Relaxed structures from a DFT study of these cases:
- a 2-atom Fe cluster on TiN(111), with a full layer of O in the places of the next N
- a single Fe adatom on TiN(111), with a full layer of O in the places of the next N
- a 3-atom Fe cluster on TiN(111), with a full layer of O in the places of the next N
- a 4-atom Fe cluster on TiN(111), with a full layer of O in the places of the next N
- a 5-atom Fe cluster on TiN(111), with a full layer of O in the places of the next N
- a 6-atom Fe cluster on TiN(111), with a full layer of O in the places of the next N

They can include metastable forms and reference structures, such as a clean host or a free molecule. Learned potentials proposed many of the starting structures, and made any amorphous part.

A slab (Fe2N36O24Ti48, net moment 7.5 μB), relaxed in RPBE with the first 48 atoms held:
110
Lattice="10.3475 0 0 -5.1737 8.9612 0 0 0 27.7" pbc="T T F"
O 1.725 0 2
O 6.898 0 2
O -0.862 1.494 2
O 4.311 1.494 2
O 1.725 2.987 2
O 6.898 2.987 2
O -0.862 4.481 2
O 4.311 4.481 2
O -3.449 5.974 2
O 1.725 5.974 2
O -0.862 7.468 2
O 4.311 7.468 2
Ti 3.449 0 2.95
Ti 8.623 0 2.95
Ti 0.862 1.494 2.95
Ti 6.036 1.494 2.95
Ti -1.725 2.987 2.95
Ti 3.449 2.987 2.95
Ti 0.862 4.481 2.95
Ti 6.036 4.481 2.95
Ti -1.725 5.974 2.95
Ti 3.449 5.974 2.95
Ti -4.312 7.468 2.95
Ti 0.862 7.468 2.95
N 0 0 4.17
N 5.174 0 4.17
N 2.587 1.494 4.17
N 7.761 1.494 4.17
N 0 2.987 4.17
N 5.174 2.987 4.17
N -2.587 4.481 4.17
N 2.587 4.481 4.17
N 0 5.974 4.17
N 5.174 5.974 4.17
N -2.587 7.468 4.17
N 2.587 7.468 4.17
Ti 1.725 0 5.389
Ti 6.898 0 5.389
Ti -0.862 1.494 5.389
Ti 4.311 1.494 5.389
Ti 1.725 2.987 5.389
Ti 6.898 2.987 5.389
Ti -0.862 4.481 5.389
Ti 4.311 4.481 5.389
Ti -3.449 5.974 5.389
Ti 1.725 5.974 5.389
Ti -0.862 7.468 5.389
Ti 4.311 7.468 5.389
N 3.453 0 6.644
N 0.864 1.491 6.64
N 6.035 1.497 6.642
N 3.45 2.987 6.646
N 8.62 2.987 6.64
N 0.86 4.477 6.64
N 6.034 4.484 6.644
N -1.725 5.975 6.646
N 3.447 5.973 6.643
N -4.308 7.468 6.642
N 0.863 7.466 6.643
N 3.448 8.96 6.637
Ti 5.182 -0.001 7.884
Ti 2.579 1.488 7.878
Ti 7.76 1.486 7.868
Ti -0.004 2.981 7.872
Ti 5.18 2.99 7.887
Ti 2.579 4.48 7.884
Ti 7.759 4.471 7.877
Ti 0.003 5.967 7.885
Ti 5.169 5.981 7.884
Ti -2.588 7.474 7.887
Ti 2.591 7.475 7.878
Ti 5.167 8.957 7.869
N 6.886 0.001 9.12
N -0.861 1.496 9.114
N 4.316 1.493 9.145
N 1.73 2.995 9.134
N 6.895 2.989 9.137
N -0.858 4.489 9.134
N 4.317 4.475 9.139
N 1.72 5.966 9.133
N 6.895 5.977 9.145
N -0.87 7.47 9.139
N 4.319 7.458 9.12
N -3.446 8.96 9.137
Ti 0.895 1.508 10.336
Ti -1.728 3.022 10.336
Ti 3.446 5.945 10.342
Ti 0.838 7.451 10.342
Ti 3.441 8.947 10.259
Ti 3.476 0.007 10.421
Ti 6.057 1.495 10.386
Ti 3.462 2.99 10.406
Ti 0.851 4.461 10.416
Ti 6.029 4.508 10.424
Ti -1.728 5.988 10.407
Ti -4.321 7.488 10.385
O 2.592 1.493 11.367
O -0.016 2.96 11.393
O 5.182 2.992 11.368
O 2.58 4.471 11.371
O 7.757 4.485 11.366
O -0.005 5.963 11.371
O 5.164 5.987 11.377
O -2.587 7.477 11.368
O 0.017 8.959 11.377
O -0.009 0.046 11.465
O 7.804 1.509 11.465
O 2.572 7.442 11.47
Fe 9.114 0.85 12.86
Fe 2.863 7.947 13.344

A slab (Fe2N36O24Ti48, net moment 7.3 μB), relaxed in RPBE with the first 48 atoms held:
110
Lattice="10.3475 0 0 -5.1737 8.9612 0 0 0 27.7" pbc="T T F"
O 1.725 0 2
O 6.898 0 2
O -0.862 1.494 2
O 4.311 1.494 2
O 1.725 2.987 2
O 6.898 2.987 2
O -0.862 4.481 2
O 4.311 4.481 2
O -3.449 5.974 2
O 1.725 5.974 2
O -0.862 7.468 2
O 4.311 7.468 2
Ti 3.449 0 2.95
Ti 8.623 0 2.95
Ti 0.862 1.494 2.95
Ti 6.036 1.494 2.95
Ti -1.725 2.987 2.95
Ti 3.449 2.987 2.95
Ti 0.862 4.481 2.95
Ti 6.036 4.481 2.95
Ti -1.725 5.974 2.95
Ti 3.449 5.974 2.95
Ti -4.312 7.468 2.95
Ti 0.862 7.468 2.95
N 0 0 4.17
N 5.174 0 4.17
N 2.587 1.494 4.17
N 7.761 1.494 4.17
N 0 2.987 4.17
N 5.174 2.987 4.17
N -2.587 4.481 4.17
N 2.587 4.481 4.17
N 0 5.974 4.17
N 5.174 5.974 4.17
N -2.587 7.468 4.17
N 2.587 7.468 4.17
Ti 1.725 0 5.389
Ti 6.898 0 5.389
Ti -0.862 1.494 5.389
Ti 4.311 1.494 5.389
Ti 1.725 2.987 5.389
Ti 6.898 2.987 5.389
Ti -0.862 4.481 5.389
Ti 4.311 4.481 5.389
Ti -3.449 5.974 5.389
Ti 1.725 5.974 5.389
Ti -0.862 7.468 5.389
Ti 4.311 7.468 5.389
N 3.45 0.003 6.645
N 0.86 1.493 6.645
N 6.034 1.494 6.645
N -1.724 2.985 6.645
N 3.448 2.989 6.641
N 0.863 4.481 6.636
N 6.038 4.482 6.645
N -1.723 5.974 6.641
N 3.448 5.974 6.637
N -4.31 7.466 6.645
N 0.863 7.467 6.637
N 3.448 8.96 6.641
Ti 2.586 1.497 7.878
Ti 7.76 1.491 7.879
Ti 0.007 3 7.878
Ti 5.171 2.989 7.878
Ti -2.584 4.482 7.879
Ti 2.585 4.483 7.87
Ti 0.003 5.974 7.87
Ti 5.159 5.974 7.878
Ti -2.584 7.467 7.879
Ti 2.585 7.465 7.87
Ti 0.007 8.949 7.878
Ti 5.171 8.959 7.878
N 1.725 0 9.141
N 6.903 0.013 9.127
N 4.309 1.498 9.141
N 9.483 1.489 9.141
N 1.73 2.974 9.127
N 6.898 2.987 9.141
N -0.876 4.479 9.127
N 4.32 4.47 9.127
N -3.444 5.974 9.141
N 1.725 5.974 9.116
N -0.876 7.47 9.127
N 4.32 7.479 9.127
Ti 0.846 4.452 10.299
Ti 3.482 5.974 10.299
Ti 0.846 7.496 10.299
Ti 3.448 0.015 10.404
Ti 0.85 1.485 10.404
Ti 6.024 1.502 10.405
Ti 3.43 3.02 10.402
Ti 8.622 2.972 10.404
Ti 6.05 4.487 10.404
Ti -1.686 5.974 10.402
Ti -4.298 7.461 10.404
Ti 3.43 8.929 10.402
O 5.172 0.003 11.361
O 2.582 1.499 11.364
O 7.755 1.488 11.364
O -0.002 2.984 11.361
O 5.172 2.994 11.364
O -2.58 4.479 11.364
O 5.177 5.974 11.361
O -2.58 7.47 11.364
O 5.172 8.954 11.364
O 2.572 4.508 11.469
O 0.031 5.975 11.47
O 2.571 7.441 11.469
Fe 1.728 5.973 12.628
Fe 1.741 5.942 14.874

A slab (Fe3N36O24Ti48, net moment 10.5 μB), relaxed in r2SCAN+rVV10 with the first 48 atoms held:
111
Lattice="10.3475 0 0 -5.1737 8.9612 0 0 0 27.7" pbc="T T F"
O 1.725 0 2
O 6.898 0 2
O -0.862 1.494 2
O 4.311 1.494 2
O 1.725 2.987 2
O 6.898 2.987 2
O -0.862 4.481 2
O 4.311 4.481 2
O -3.449 5.974 2
O 1.725 5.974 2
O -0.862 7.468 2
O 4.311 7.468 2
Ti 3.449 0 2.95
Ti 8.623 0 2.95
Ti 0.862 1.494 2.95
Ti 6.036 1.494 2.95
Ti -1.725 2.987 2.95
Ti 3.449 2.987 2.95
Ti 0.862 4.481 2.95
Ti 6.036 4.481 2.95
Ti -1.725 5.974 2.95
Ti 3.449 5.974 2.95
Ti -4.312 7.468 2.95
Ti 0.862 7.468 2.95
N 0 0 4.17
N 5.174 0 4.17
N 2.587 1.494 4.17
N 7.761 1.494 4.17
N 0 2.987 4.17
N 5.174 2.987 4.17
N -2.587 4.481 4.17
N 2.587 4.481 4.17
N 0 5.974 4.17
N 5.174 5.974 4.17
N -2.587 7.468 4.17
N 2.587 7.468 4.17
Ti 1.725 0 5.389
Ti 6.898 0 5.389
Ti -0.862 1.494 5.389
Ti 4.311 1.494 5.389
Ti 1.725 2.987 5.389
Ti 6.898 2.987 5.389
Ti -0.862 4.481 5.389
Ti 4.311 4.481 5.389
Ti -3.449 5.974 5.389
Ti 1.725 5.974 5.389
Ti -0.862 7.468 5.389
Ti 4.311 7.468 5.389
N 3.452 -0.001 6.608
N 8.621 0.007 6.615
N 0.858 1.495 6.613
N 6.04 1.493 6.616
N -1.726 2.989 6.613
N 3.45 2.982 6.613
N 0.863 4.477 6.611
N 6.033 4.478 6.612
N -1.722 5.972 6.607
N 3.448 5.97 6.613
N 0.868 7.467 6.61
N 6.031 7.469 6.606
Ti 2.58 1.479 7.825
Ti -0.006 2.98 7.841
Ti 5.174 2.985 7.843
Ti 2.586 4.471 7.83
Ti 7.753 4.482 7.828
Ti 0.005 5.973 7.827
Ti 5.179 5.977 7.831
Ti -2.595 7.463 7.81
Ti 2.597 7.47 7.832
Ti -0.003 8.958 7.822
Ti 5.174 8.954 7.827
Ti 7.769 1.503 7.855
N 6.894 5.96 9.037
N -0.846 7.483 9.038
N 1.727 0.003 9.05
N 6.903 0.002 9.079
N -0.862 1.492 9.081
N 4.317 1.501 9.067
N 1.729 2.992 9.07
N 6.905 2.98 9.076
N -0.854 4.47 9.054
N 4.302 4.471 9.062
N 1.708 5.974 9.064
N 4.294 7.471 9.053
Ti 3.483 0.025 10.243
Ti 6.027 4.441 10.239
Ti -1.698 5.985 10.162
Ti 3.406 5.963 10.247
Ti 6.02 7.459 10.152
Ti 8.634 0.007 10.306
Ti 0.854 1.537 10.269
Ti 6.051 1.494 10.329
Ti -1.729 3.003 10.311
Ti 3.437 2.973 10.327
Ti 0.855 4.495 10.324
Ti 0.883 7.471 10.325
O 0 8.953 11.25
O 2.575 1.451 11.28
O 7.767 1.499 11.263
O 0.001 3 11.263
O 5.165 2.981 11.259
O 2.578 4.471 11.255
O 5.113 5.943 11.309
O -0.024 5.985 11.263
O -2.563 7.485 11.344
O 2.596 7.462 11.257
O -2.584 4.56 11.38
O -5.105 8.949 11.377
Fe -3.86 8.297 12.748
Fe -2.605 5.969 12.763
Fe 5.528 6.282 13.12

A slab (Fe3N36O24Ti48, net moment 10 μB), relaxed in r2SCAN+rVV10 with the first 48 atoms held:
111
Lattice="10.3475 0 0 -5.1737 8.9612 0 0 0 27.7" pbc="T T F"
O 1.725 0 2
O 6.898 0 2
O -0.862 1.494 2
O 4.311 1.494 2
O 1.725 2.987 2
O 6.898 2.987 2
O -0.862 4.481 2
O 4.311 4.481 2
O -3.449 5.974 2
O 1.725 5.974 2
O -0.862 7.468 2
O 4.311 7.468 2
Ti 3.449 0 2.95
Ti 8.623 0 2.95
Ti 0.862 1.494 2.95
Ti 6.036 1.494 2.95
Ti -1.725 2.987 2.95
Ti 3.449 2.987 2.95
Ti 0.862 4.481 2.95
Ti 6.036 4.481 2.95
Ti -1.725 5.974 2.95
Ti 3.449 5.974 2.95
Ti -4.312 7.468 2.95
Ti 0.862 7.468 2.95
N 0 0 4.17
N 5.174 0 4.17
N 2.587 1.494 4.17
N 7.761 1.494 4.17
N 0 2.987 4.17
N 5.174 2.987 4.17
N -2.587 4.481 4.17
N 2.587 4.481 4.17
N 0 5.974 4.17
N 5.174 5.974 4.17
N -2.587 7.468 4.17
N 2.587 7.468 4.17
Ti 1.725 0 5.389
Ti 6.898 0 5.389
Ti -0.862 1.494 5.389
Ti 4.311 1.494 5.389
Ti 1.725 2.987 5.389
Ti 6.898 2.987 5.389
Ti -0.862 4.481 5.389
Ti 4.311 4.481 5.389
Ti -3.449 5.974 5.389
Ti 1.725 5.974 5.389
Ti -0.862 7.468 5.389
Ti 4.311 7.468 5.389
N 3.452 0.002 6.61
N 0.864 1.494 6.61
N 6.042 1.494 6.611
N -1.725 2.988 6.61
N 3.453 2.985 6.61
N 0.86 4.476 6.61
N 6.037 4.485 6.61
N -1.728 5.976 6.61
N 3.446 5.973 6.61
N -4.314 7.472 6.61
N 0.862 7.464 6.61
N 3.448 8.96 6.61
Ti -0.006 0.011 7.835
Ti 5.182 0 7.82
Ti 2.588 1.494 7.835
Ti 7.774 1.494 7.836
Ti -0.006 2.976 7.835
Ti 5.182 2.987 7.82
Ti -2.587 4.481 7.837
Ti 2.583 4.474 7.819
Ti -0.004 5.968 7.82
Ti 5.17 5.981 7.819
Ti -2.59 7.474 7.819
Ti 2.586 7.467 7.835
N -0.862 1.494 9.068
N 4.299 1.494 9.059
N 1.732 2.992 9.057
N 6.889 2.993 9.056
N -0.861 4.491 9.056
N 4.311 4.481 9.066
N -3.443 5.965 9.06
N 1.732 5.986 9.059
N -0.862 7.469 9.066
N 4.312 7.458 9.057
N -3.44 8.957 9.057
N 1.717 8.957 9.057
Ti 0.886 1.493 10.224
Ti 5.995 1.496 10.241
Ti -1.737 3.01 10.219
Ti 0.882 4.519 10.241
Ti -4.291 7.437 10.246
Ti 3.44 8.942 10.223
Ti 3.446 0.001 10.316
Ti 3.445 2.99 10.316
Ti 6.039 4.478 10.314
Ti -1.721 5.973 10.315
Ti 3.454 5.979 10.317
Ti 0.865 7.475 10.316
O 5.172 2.991 11.248
O 2.589 4.482 11.248
O -0.001 5.978 11.248
O 5.172 5.971 11.247
O -2.583 7.468 11.247
O -0.001 8.96 11.249
O 2.591 1.494 11.259
O 7.706 1.493 11.328
O 0.029 3.035 11.328
O -2.589 4.485 11.258
O 2.585 7.464 11.259
O -5.145 8.913 11.327
Fe -0.244 0.423 13.13
Fe 8.142 1.513 13.154
Fe -0.206 2.667 13.154

A slab (Fe3N36O24Ti48, net moment 10.2 μB), relaxed in r2SCAN+rVV10 with the first 48 atoms held:
111
Lattice="10.3475 0 0 -5.1737 8.9612 0 0 0 27.7" pbc="T T F"
O 1.725 0 2
O 6.898 0 2
O -0.862 1.494 2
O 4.311 1.494 2
O 1.725 2.987 2
O 6.898 2.987 2
O -0.862 4.481 2
O 4.311 4.481 2
O -3.449 5.974 2
O 1.725 5.974 2
O -0.862 7.468 2
O 4.311 7.468 2
Ti 3.449 0 2.95
Ti 8.623 0 2.95
Ti 0.862 1.494 2.95
Ti 6.036 1.494 2.95
Ti -1.725 2.987 2.95
Ti 3.449 2.987 2.95
Ti 0.862 4.481 2.95
Ti 6.036 4.481 2.95
Ti -1.725 5.974 2.95
Ti 3.449 5.974 2.95
Ti -4.312 7.468 2.95
Ti 0.862 7.468 2.95
N 0 0 4.17
N 5.174 0 4.17
N 2.587 1.494 4.17
N 7.761 1.494 4.17
N 0 2.987 4.17
N 5.174 2.987 4.17
N -2.587 4.481 4.17
N 2.587 4.481 4.17
N 0 5.974 4.17
N 5.174 5.974 4.17
N -2.587 7.468 4.17
N 2.587 7.468 4.17
Ti 1.725 0 5.389
Ti 6.898 0 5.389
Ti -0.862 1.494 5.389
Ti 4.311 1.494 5.389
Ti 1.725 2.987 5.389
Ti 6.898 2.987 5.389
Ti -0.862 4.481 5.389
Ti 4.311 4.481 5.389
Ti -3.449 5.974 5.389
Ti 1.725 5.974 5.389
Ti -0.862 7.468 5.389
Ti 4.311 7.468 5.389
N 3.445 0.003 6.611
N 8.626 0.001 6.612
N 0.862 1.495 6.611
N 6.036 1.492 6.611
N 3.452 2.985 6.612
N 8.618 2.984 6.61
N 0.864 4.478 6.604
N 6.032 4.474 6.614
N -1.73 5.973 6.606
N 3.453 5.974 6.613
N -4.315 7.474 6.614
N 0.864 7.469 6.604
Ti 0 0.01 7.846
Ti 2.582 1.494 7.846
Ti 7.756 1.491 7.848
Ti -0.006 2.989 7.817
Ti 5.174 2.975 7.845
Ti -2.589 4.486 7.819
Ti 2.579 4.478 7.821
Ti -0.003 5.973 7.795
Ti 5.18 5.973 7.825
Ti -2.589 7.46 7.819
Ti 2.579 7.467 7.82
Ti -0.007 8.956 7.815
N -0.861 4.476 9.035
N 1.74 5.975 9.039
N -0.861 7.473 9.035
N 1.712 0.004 9.068
N 6.902 0.004 9.065
N -0.855 1.484 9.069
N 4.319 1.503 9.069
N 1.729 2.983 9.065
N 6.884 2.983 9.068
N 4.315 4.48 9.074
N 6.877 5.975 9.052
N 4.315 7.468 9.074
Ti 3.425 0.057 10.231
Ti 8.6 2.934 10.227
Ti 0.901 4.472 10.211
Ti -1.746 5.975 10.168
Ti 0.902 7.481 10.212
Ti 0.842 1.527 10.318
Ti 6.018 1.467 10.319
Ti 3.459 2.997 10.329
Ti 6.062 4.468 10.307
Ti 3.487 5.978 10.321
Ti -4.286 7.483 10.308
Ti 3.462 8.958 10.328
O 2.588 4.494 11.237
O 5.189 5.975 11.247
O 2.587 7.456 11.236
O -0.002 0.009 11.258
O 2.581 1.509 11.253
O 7.753 1.478 11.254
O 5.171 2.978 11.257
O -2.557 4.46 11.328
O 0.042 5.975 11.322
O -2.556 7.489 11.329
O -0.055 3.095 11.353
O -0.056 8.853 11.351
Fe -0.977 4.701 12.542
Fe -0.982 7.239 12.546
Fe -1.56 5.967 14.353

A slab (Fe3N36O24Ti48, net moment 10.3 μB), relaxed in r2SCAN+rVV10 with the first 48 atoms held:
111
Lattice="10.3475 0 0 -5.1737 8.9612 0 0 0 27.7" pbc="T T F"
O 1.725 0 2
O 6.898 0 2
O -0.862 1.494 2
O 4.311 1.494 2
O 1.725 2.987 2
O 6.898 2.987 2
O -0.862 4.481 2
O 4.311 4.481 2
O -3.449 5.974 2
O 1.725 5.974 2
O -0.862 7.468 2
O 4.311 7.468 2
Ti 3.449 0 2.95
Ti 8.623 0 2.95
Ti 0.862 1.494 2.95
Ti 6.036 1.494 2.95
Ti -1.725 2.987 2.95
Ti 3.449 2.987 2.95
Ti 0.862 4.481 2.95
Ti 6.036 4.481 2.95
Ti -1.725 5.974 2.95
Ti 3.449 5.974 2.95
Ti -4.312 7.468 2.95
Ti 0.862 7.468 2.95
N 0 0 4.17
N 5.174 0 4.17
N 2.587 1.494 4.17
N 7.761 1.494 4.17
N 0 2.987 4.17
N 5.174 2.987 4.17
N -2.587 4.481 4.17
N 2.587 4.481 4.17
N 0 5.974 4.17
N 5.174 5.974 4.17
N -2.587 7.468 4.17
N 2.587 7.468 4.17
Ti 1.725 0 5.389
Ti 6.898 0 5.389
Ti -0.862 1.494 5.389
Ti 4.311 1.494 5.389
Ti 1.725 2.987 5.389
Ti 6.898 2.987 5.389
Ti -0.862 4.481 5.389
Ti 4.311 4.481 5.389
Ti -3.449 5.974 5.389
Ti 1.725 5.974 5.389
Ti -0.862 7.468 5.389
Ti 4.311 7.468 5.389
N 3.446 0.001 6.604
N 0.859 1.496 6.613
N 6.036 1.496 6.604
N 3.446 2.991 6.614
N 8.621 2.986 6.612
N 0.859 4.474 6.614
N 6.035 4.484 6.613
N -1.725 5.969 6.611
N 3.456 5.974 6.614
N -4.31 7.469 6.612
N 0.865 7.463 6.606
N 3.454 8.959 6.611
Ti 2.589 1.485 7.822
Ti 7.76 1.486 7.817
Ti -0.01 2.982 7.846
Ti 5.178 2.98 7.821
Ti 2.582 4.488 7.829
Ti 7.761 4.475 7.849
Ti 0.006 5.976 7.819
Ti 5.182 5.98 7.845
Ti -2.582 7.464 7.818
Ti 2.581 7.463 7.819
Ti -5.171 8.957 7.849
Ti 0 8.959 7.794
N 6.903 0.005 9.033
N 4.304 1.507 9.039
N 1.736 5.954 9.05
N -0.869 7.466 9.034
N 1.719 0.001 9.066
N -0.858 1.505 9.07
N 1.722 2.99 9.076
N 6.9 2.993 9.065
N -0.859 4.467 9.069
N 4.31 4.484 9.075
N 6.886 5.976 9.07
N 4.322 7.458 9.069
Ti 3.419 0.029 10.209
Ti 8.682 0.005 10.233
Ti 6.026 1.533 10.208
Ti -1.758 5.925 10.231
Ti 0.875 7.445 10.152
Ti 0.863 1.507 10.329
Ti 3.43 3.02 10.325
Ti 8.606 2.954 10.319
Ti 0.836 4.496 10.309
Ti 6.024 4.488 10.331
Ti 3.449 6.005 10.309
Ti -4.274 7.466 10.319
O 2.599 1.499 11.238
O 5.163 2.98 11.238
O 2.579 4.495 11.248
O 0.015 0.002 11.255
O 5.16 0.024 11.322
O -0.006 2.982 11.259
O 7.75 4.468 11.255
O -0.032 6 11.329
O 5.182 5.976 11.259
O 2.58 7.509 11.329
O 7.694 1.391 11.358
O -2.465 7.474 11.358
Fe -0.633 7.486 12.545
Fe 1.594 8.772 12.546
Fe 0.774 7.62 14.344

A slab (Fe3N36O24Ti48, net moment 3.2 μB), relaxed in r2SCAN+rVV10 with the first 48 atoms held:
111
Lattice="10.3475 0 0 -5.1737 8.9612 0 0 0 27.7" pbc="T T F"
O 1.725 0 2
O 6.898 0 2
O -0.862 1.494 2
O 4.311 1.494 2
O 1.725 2.987 2
O 6.898 2.987 2
O -0.862 4.481 2
O 4.311 4.481 2
O -3.449 5.974 2
O 1.725 5.974 2
O -0.862 7.468 2
O 4.311 7.468 2
Ti 3.449 0 2.95
Ti 8.623 0 2.95
Ti 0.862 1.494 2.95
Ti 6.036 1.494 2.95
Ti -1.725 2.987 2.95
Ti 3.449 2.987 2.95
Ti 0.862 4.481 2.95
Ti 6.036 4.481 2.95
Ti -1.725 5.974 2.95
Ti 3.449 5.974 2.95
Ti -4.312 7.468 2.95
Ti 0.862 7.468 2.95
N 0 0 4.17
N 5.174 0 4.17
N 2.587 1.494 4.17
N 7.761 1.494 4.17
N 0 2.987 4.17
N 5.174 2.987 4.17
N -2.587 4.481 4.17
N 2.587 4.481 4.17
N 0 5.974 4.17
N 5.174 5.974 4.17
N -2.587 7.468 4.17
N 2.587 7.468 4.17
Ti 1.725 0 5.389
Ti 6.898 0 5.389
Ti -0.862 1.494 5.389
Ti 4.311 1.494 5.389
Ti 1.725 2.987 5.389
Ti 6.898 2.987 5.389
Ti -0.862 4.481 5.389
Ti 4.311 4.481 5.389
Ti -3.449 5.974 5.389
Ti 1.725 5.974 5.389
Ti -0.862 7.468 5.389
Ti 4.311 7.468 5.389
N 3.447 0.002 6.613
N 0.863 1.496 6.614
N 6.035 1.493 6.611
N -1.725 2.988 6.608
N 3.45 2.987 6.616
N 0.861 4.481 6.61
N 6.035 4.481 6.608
N -1.725 5.974 6.608
N 3.45 5.974 6.616
N -4.312 7.468 6.611
N 0.863 7.466 6.614
N 3.447 8.959 6.613
Ti 5.176 0.007 7.829
Ti 2.587 1.497 7.85
Ti 7.763 1.5 7.821
Ti -0.008 2.993 7.826
Ti 5.182 2.992 7.825
Ti 2.571 4.481 7.828
Ti 7.756 4.481 7.814
Ti -0.008 5.969 7.826
Ti 5.182 5.969 7.825
Ti -2.585 7.461 7.821
Ti 2.587 7.465 7.85
Ti 5.176 8.954 7.829
N 6.89 2.975 9.037
N -0.851 4.481 9.039
N 6.89 5.986 9.037
N 1.723 0.022 9.064
N 4.295 1.484 9.066
N 9.486 1.488 9.061
N 1.742 2.98 9.069
N 4.318 4.481 9.071
N 1.742 5.982 9.069
N -0.862 7.474 9.061
N 4.295 7.478 9.066
N 1.723 8.939 9.064
Ti 5.998 1.427 10.217
Ti 8.623 2.976 10.196
Ti 0.94 4.481 10.227
Ti 6.045 4.481 10.241
Ti -1.724 5.986 10.196
Ti -4.349 7.535 10.217
Ti 8.597 0.021 10.321
Ti 0.851 1.532 10.321
Ti 3.479 2.972 10.325
Ti 3.479 5.989 10.325
Ti 0.852 7.43 10.321
Ti -1.751 8.941 10.321
O 10.333 0.022 11.246
O 2.614 4.481 11.249
O -0.014 8.939 11.246
O 2.585 1.495 11.254
O 7.718 1.512 11.348
O -2.63 7.449 11.348
O 2.585 7.467 11.254
O -0.017 3.048 11.352
O 5.221 2.965 11.352
O -0.017 5.914 11.352
O 5.221 5.997 11.352
Fe 6.99 3.114 12.28
Fe -1.083 4.481 12.279
Fe -3.357 5.846 12.28
O 7.734 4.48 13.337

A slab (Fe3N36O24Ti48, net moment 10.2 μB), relaxed in RPBE with the first 48 atoms held:
111
Lattice="10.3475 0 0 -5.1737 8.9612 0 0 0 27.7" pbc="T T F"
O 1.725 0 2
O 6.898 0 2
O -0.862 1.494 2
O 4.311 1.494 2
O 1.725 2.987 2
O 6.898 2.987 2
O -0.862 4.481 2
O 4.311 4.481 2
O -3.449 5.974 2
O 1.725 5.974 2
O -0.862 7.468 2
O 4.311 7.468 2
Ti 3.449 0 2.95
Ti 8.623 0 2.95
Ti 0.862 1.494 2.95
Ti 6.036 1.494 2.95
Ti -1.725 2.987 2.95
Ti 3.449 2.987 2.95
Ti 0.862 4.481 2.95
Ti 6.036 4.481 2.95
Ti -1.725 5.974 2.95
Ti 3.449 5.974 2.95
Ti -4.312 7.468 2.95
Ti 0.862 7.468 2.95
N 0 0 4.17
N 5.174 0 4.17
N 2.587 1.494 4.17
N 7.761 1.494 4.17
N 0 2.987 4.17
N 5.174 2.987 4.17
N -2.587 4.481 4.17
N 2.587 4.481 4.17
N 0 5.974 4.17
N 5.174 5.974 4.17
N -2.587 7.468 4.17
N 2.587 7.468 4.17
Ti 1.725 0 5.389
Ti 6.898 0 5.389
Ti -0.862 1.494 5.389
Ti 4.311 1.494 5.389
Ti 1.725 2.987 5.389
Ti 6.898 2.987 5.389
Ti -0.862 4.481 5.389
Ti 4.311 4.481 5.389
Ti -3.449 5.974 5.389
Ti 1.725 5.974 5.389
Ti -0.862 7.468 5.389
Ti 4.311 7.468 5.389
N 8.623 0.006 6.646
N 0.858 1.494 6.645
N 6.041 1.492 6.648
N -1.726 2.989 6.645
N 3.45 2.981 6.645
N 0.862 4.477 6.644
N 6.035 4.478 6.642
N -1.724 5.973 6.638
N 3.449 5.972 6.643
N 0.867 7.467 6.642
N 6.032 7.47 6.637
N -1.722 8.959 6.641
Ti 2.58 1.481 7.879
Ti 7.77 1.502 7.907
Ti -0.004 2.98 7.893
Ti 5.176 2.986 7.89
Ti 2.587 4.474 7.877
Ti 7.755 4.481 7.881
Ti 0.002 5.976 7.879
Ti 5.179 5.976 7.879
Ti -2.595 7.462 7.87
Ti 2.595 7.471 7.881
Ti -0.002 8.958 7.877
Ti 5.175 8.956 7.883
N 1.727 0.004 9.123
N 4.317 1.499 9.138
N 1.728 2.991 9.141
N 6.905 2.98 9.148
N -0.856 4.475 9.131
N 4.303 4.471 9.129
N 1.711 5.974 9.134
N 6.894 5.964 9.11
N -0.849 7.478 9.116
N 4.298 7.472 9.125
N 6.905 0.002 9.151
N -0.863 1.495 9.156
Ti 3.473 0.019 10.339
Ti 6.031 4.452 10.329
Ti -1.711 5.984 10.28
Ti 3.417 5.965 10.338
Ti 6.023 7.465 10.262
Ti 8.636 0.005 10.4
Ti 0.857 1.52 10.367
Ti 6.05 1.494 10.42
Ti -1.726 3.001 10.405
Ti 3.44 2.973 10.415
Ti 0.856 4.49 10.413
Ti 0.879 7.471 10.416
O 2.587 1.471 11.388
O 7.768 1.499 11.387
O 0.004 2.999 11.386
O 5.167 2.984 11.377
O 2.581 4.472 11.372
O 5.111 5.938 11.426
O -0.012 5.983 11.381
O 2.592 7.461 11.377
O 0.001 8.956 11.371
O -2.586 4.557 11.5
O -2.584 7.482 11.465
O -5.101 8.937 11.508
Fe -2.638 5.967 12.994
Fe -3.906 8.189 12.998
Fe 5.474 6.174 13.319
